Computed values

trigonal Cd₃S₂Se (P3m1, no. 156), neutral interstitial cadmium (Cdᵢ), calculated in a cell of 24 atoms / DFT (PBE) / largest displacement magnitude among host-lattice atoms 0.447 Å
tetragonal Cs₂RbTaO₈ (I4̄2m, no. 121), fluorine at the oxygen position (F(O)) (7-fold site), 1/16 substitution / DFT-LDA / cell length a 7.182 Å / c 7.945 Å / mean nearest-neighbor distance d_NN of the dopant site 2.028 Å / ΔV_atom/V_atom 2.381 %
hexagonal ordered Ta₀.₅Nb₀.₅C (P6̄m2, no. 187), (112̄0) facet, thickness t = 9.2 Å / DFT (PBEsol) / vacuum work function 3.6 eV
monoclinic ordered MoTe₁.₅S₀.₅ (Cm, no. 8), 2D form, thickness 1 layer / rVV10 / energy of cleavage 0.4 J m-2